Simulation summary

crystal; symmetry; system; method; result; lab value
β-Mn-type Mo3Al2C; -; boron atom occupying a carbon lattice site (B_C), 1 in 4; PBEsol; energy of substitution -0.11 eV; -
I12 K8 Pb1 Sn1; P2/m, No. 10; -; PBE; reciprocal of the direction-averaged inverse hole effective mass 2.064 m0; -
Pb8 S3 Se5; -; free-standing 2D crystal; PBEsol; reciprocal of the direction-averaged inverse hole effective mass 0.128 m0; -
Ga1 In1 S1 Se1; P6_3mc, No. 186; free-standing 2D crystal, 1 layer; MACE-MPA-0+D3(BJ) (machine-learned potential); formation energy from the elements -0.50 eV atom⁻¹; -
(111) alpha-Ge surface; -; 13.3 Å film, hydrogen-capped; PBE; "slab thickness between the outermost non-H nuclei 10.69 Å; minimum pair distance r_min (H atoms omitted) 2.482 Å"; -
(100) Ge2 Si2 Ti1 V1 surface; C2, No. 5; 6.3 Å film; SevenNet-0 (machine-learned potential); surface formation energy 1.23 J m⁻²; -
Al3 Ga3 N5 P1; P3m1, No. 156; cadmium atom occupying a gallium lattice site (Cd_Ga) (site 2 of 3), 1 in 9; PET-OMat-S (machine-learned potential); energy of substitution 1.83 eV; -
monoclinic HfO2; P21/c; Zr substituting for Hf, 1 in 8; PBE; "calculated widest gap in the density of states around EF 3.949 eV; calculated ε(lowest unoccupied) − ε(highest occupied) 3.949 eV"; undoped HfO2 (monoclinic, P21/c): band gap = 5.8 eV
Cd2 Cl1 I3; R-3m, No. 166; free-standing 2D crystal, 2 layers; optB86b-vdW; electron affinity χ 4.39 eV; -
Cd5 Se1 Te4; Cm, No. 8; -; PBEsol; mean atomic volume 32.6 Å³ per atom; -
2H-MoSe2; -; -; PBE0@PBE; "calculated widest gap in the density of states around EF 1.849 eV; calculated ε(lowest unoccupied) − ε(highest occupied) 1.849 eV"; band gap = 1.1 eV (layer-type)
stishovite (SiO2); P4_2/mnm, No. 136; (001) surface plane, 8.1 Å film; PBE+D3(BJ); electron affinity χ 4.32 eV; SiO2 (amorphous): electron affinity = 0.9 eV (298 K)
(100) Pd1 S1 Se1 surface; Pca2_1, No. 29; 5.7 Å film; PBEsol; surface formation energy 0.80 J m⁻²; -
Co2 Cu1; P-3m1, No. 164; -; MEAM (force field); "elastic stiffness constant C44 58.88 GPa; Poisson's ratio νH in the Hill approximation 0.338; longitudinal sound velocity vl (polycrystalline) 5.705 km s⁻¹; transverse elastic wave velocity in the polycrystal 2.823 km s⁻¹; θD from elastic constants 419.3 K"; -
PbSnTe2; P4/mmm; (110) surface, 6.4 Å film; HSE06; calculated energy gap 1.25 eV; -
CdMn3Se4; P3m1; Bi substituting for Se (site 4 of 4), under +2.4% of biaxial strain in the (0001) plane, 25% Bi; PBE; "cell length a 4.356 Å; lattice parameter c 14.09 Å; ⟨dNN⟩ (dopant site, 4-fold coordination) 2.812 Å; relative change in volume per atom 5.197 %"; -
(001) S2 Zn1 surface; Pa-3, No. 205; 6.0 Å film; PBE; electron affinity χ 3.74 eV; -
Bi1 La2 Sb1; R-3m, No. 166; -; PBEsol; calculated energy gap 0.00 eV; -
Ga1 In1 Sb2; -; thin (11-20)-oriented layer, about 9 Å thick; revTPSS; ionization energy 4.77 eV; -
(11-20) Ge2 Sb1 V1 surface; R3m, No. 160; 3.6 Å film; PBEsol; surface formation energy 0.83 J m⁻²; -
TiVC2; R-3m; (10-10) surface, 5.2 Å film; PW91; work function φ 4.12 eV; -
(110) zinc-blende SiGe surface; F-43m, No. 216; 6.0 Å film, hydrogen-capped; PBE; electron affinity χ 3.21 eV; -
(100) Ga1 In2 P3 surface; I-4m2, No. 119; 4.1 Å film; PBE+D3; calculated smallest valence-to-conduction band gap at the same k-point 1.606 eV; -
Mg4 O5 Zn1; R-3m, No. 166; neutral zinc monovacancy (V_Zn), 40-atom cell; PBEsol; "average outward relaxation of the first-neighbor shell around the defect 0.076 Å; largest atomic shift in the host crystal 0.097 Å"; -